First-principles data

| crystal | space group | theory | result |
|---|---|---|---|
| Fr2Al2As2O7 | Imm2 | DFT (r2SCAN) | electron effective mass mn* (density of states) 1.5 m₀; NC (300 K) 4.6e+19 cm⁻³; CB1–CB2 separation 0.99 eV; mh* 6.4 m₀; hole DOS mass mdh 13 m₀; Nv at 300 K 1.2e+21 cm⁻³ |
| RbNaAgF6 | C2 | DFT (r2SCAN) | calculated bandgap 0.71 eV |